Calculated properties

We ran r2SCAN on CuSeO4 [#62] and found that its average on-site IFC (Cu) is 187 N/m, its average on-site IFC (Se) is 870 N/m and its average on-site IFC (O) is 259 N/m.

When perovskite NdCrO3 is calculated with r2SCAN+U, the average on-site IFC (Nd) is 207 N/m, the average on-site IFC (Cr) is 373 N/m and the average on-site IFC (O) is 198 N/m.

We ran r2SCAN on ZnScRhO4 [#74] and found that its average on-site IFC (Zn) is 155 N/m, its average on-site IFC (Sc) is 251 N/m, its average on-site IFC (Rh) is 466 N/m and its average on-site IFC (O) is 221 N/m.

When CsLi2(OH)3 [#11] is calculated with r2SCAN, the average on-site IFC (Cs) is 47 N/m, the average on-site IFC (Li) is 81 N/m, the average on-site IFC (O) is 334 N/m and the average on-site IFC (H) is 282 N/m.

We ran r2SCAN on SrVO2(PO4) [#14] and found that its average on-site IFC (Sr) is 100 N/m, its average on-site IFC (V) is 626 N/m, its average on-site IFC (P) is 958 N/m and its average on-site IFC (O) is 313 N/m.

When alpha-MgSO4 is calculated with r2SCAN, the average on-site IFC (Mg) is 148 N/m, the average on-site IFC (S) is 1296 N/m and the average on-site IFC (O) is 389 N/m.

When YBiO3 [#62] is calculated with r2SCAN, the average on-site IFC (Y) is 204 N/m, the average on-site IFC (Bi) is 223 N/m and the average on-site IFC (O) is 132 N/m.

When BiMg2ScO6 [R3] is calculated with r2SCAN, the average on-site IFC (Bi) is 484 N/m, the average on-site IFC (Mg) is 163 N/m, the average on-site IFC (Sc) is 241 N/m and the average on-site IFC (O) is 190 N/m.

When CsCu2ICl2 [#11] is calculated with r2SCAN+rVV10, the average on-site IFC (Cs) is 30 N/m, the average on-site IFC (Cu) is 48 N/m, the average on-site IFC (I) is 70 N/m and the average on-site IFC (Cl) is 60 N/m.

We ran r2SCAN on Bi2Cu5B4O14 [#2] and found that its average on-site IFC (Bi) is 210 N/m, its average on-site IFC (Cu) is 234 N/m, its average on-site IFC (B) is 615 N/m and its average on-site IFC (O) is 312 N/m.

When LiTl3Mo2O8 [#186] is calculated with r2SCAN, the average on-site IFC (Li) is 84 N/m, the average on-site IFC (Tl) is 31 N/m, the average on-site IFC (Mo) is 951 N/m and the average on-site IFC (O) is 235 N/m.

We ran r2SCAN on Ba3P14 [P21/c] and found that its average on-site IFC (Ba) is 50 N/m and its average on-site IFC (P) is 173 N/m.